DFT results

B segregant at the coincidence interface between Mo(110) and β-Si₃N₄(0001) (most stable interstitial site, 1.05 nm² per solute atom, 15:2 coincidence of surface unit cells, 19.5° in-plane rotation, strain in Si₃N₄ of 3.6% and 1.5%) was studied in r²SCAN (remark: not checked against measurements; an idealized interface, with no sites tried inside the Si3N4), where its solute binding energy relative to an interstitial site in bulk Mo, negative if bound equals -2.08 eV.

B dopant at the coincidence-site-lattice interface between Mo(110) and two stacked graphene sheets (one solute atom per 1.12 nm², matched at 16:22 surface cells, rotated by 6.2°, graphene strained by -0.1% and -2.6%) was studied in rev-vdW-DF2 (remark: not checked against measurements; an idealized interface, with no sites tried inside the graphene), where its impurity segregation energy at the preferred site with respect to an interstitial position in bulk Mo (negative = exothermic) equals -2.02 eV.